{"formula": "trigonal NbTi2CAs2", "sg": "P3m1, #156", "case": "point defect Mn_Ti (6-fold site), 1 in 8", "xc": "GGA-PBE", "remark": "doubtful: it includes the strain energy of another functional's geometry", "substitution energy [eV]": 1.6}
{"formula": "InAlS3", "sg": "R32", "case": "Zn substituting for Al, 1 in 6", "xc": "RPBE", "substitution energy [eV]": 2.0}